{"compound": "ordered Al0.5In0.5N", "space_group": "No. 156", "method": "DFT-HSE06", "computed bandgap [eV]": 1.98, "measured": "Al0.5In0.5N (alloy, wurtzite, P63mc): optical gap 2.56 eV (film, sputtered on sapphire, degenerate n-type 10^20-10^21 cm-3, Burstein-Moss shifted)"}
{"compound": "InGa2AsSb2", "space_group": "I-4m2", "system": "Cd substituting for In, 1 in 5", "method": "DFT-HSE06", "remark": "doubtful: the step to a band edge, which was taken from another method's bands, may not hold here", "computed HOMO-LUMO energy gap ΔE_HL [eV]": 0.000}
{"compound": "Ta2Nb2CN2", "space_group": "No. 22", "method": "DFT-PBEsol", "volume [Å^3/atom]": 11.8}
{"compound": "Bh CoPt", "space_group": "No. 187", "system": "(11-20) surface plane, d_slab = 9.4 Å", "method": "DFT (LDA)", "DOS near E_F (about ±0.2 eV) [states/eV per atom]": 1.386, "spin polarization near the Fermi level [%]": -66.30, "maximum site-projected spin moment [Bohr magnetons]": 1.910}